Within r²SCAN+SOC, Cs2ZrBr4Cl2 (space group C2/m, monoclinic) is found to have a valence spin splitting of 0.00 meV, a valence spin splitting coefficient α of 0.00 eV Å, a conduction spin splitting of 0.00 meV and a conduction spin splitting coefficient α of 0.00 eV Å.
Within r²SCAN+SOC, Fr2BrCl7 (space group I4/mmm) is found to have a valence spin splitting of 0.00 meV, a valence spin splitting coefficient α of 0.00 eV Å, a conduction spin splitting of 0.00 meV and a conduction spin splitting coefficient α of 0.00 eV Å.
Within r²SCAN+SOC, BaSrTeS (space group R3m, rhombohedral) is found to have a valence spin splitting of 0.00 meV and a conduction spin splitting of 0.00 meV.
paraelectric tin thiohypodiphosphate was studied in r²SCAN+SOC, where its valence spin splitting equals 0.00 meV, its valence spin splitting coefficient α equals 0.00 eV Å, its conduction spin splitting equals 0.00 meV and its conduction spin splitting coefficient α equals 0.00 eV Å.
Ba3Sc2O6 (space group I4/mmm) was studied in r²SCAN+SOC, where its valence spin splitting equals 0.00 meV, its valence spin splitting coefficient α equals 0.00 eV Å, its conduction spin splitting equals 0.00 meV and its conduction spin splitting coefficient α equals 0.00 eV Å.
C12H9ClN2O4 (space group P-1, triclinic) was studied in r²SCAN+SOC, where its valence spin splitting equals 0.00 meV, its valence spin splitting coefficient α equals 0.00 eV Å, its conduction spin splitting equals 0.00 meV and its conduction spin splitting coefficient α equals 0.00 eV Å.
Within r²SCAN+SOC, chlorine dioxide (space group Pbca, orthorhombic) is found to have a valence spin splitting of 0.00 meV, a valence spin splitting coefficient α of 0.00 eV Å, a conduction spin splitting of 0.00 meV and a conduction spin splitting coefficient α of 0.00 eV Å.
Within r²SCAN+SOC, Sr2AcBiO6 (space group P2_1/c, monoclinic) is found to have a valence spin splitting of 0.00 meV, a valence spin splitting coefficient α of 0.00 eV Å, a conduction spin splitting of 0.00 meV and a conduction spin splitting coefficient α of 0.00 eV Å.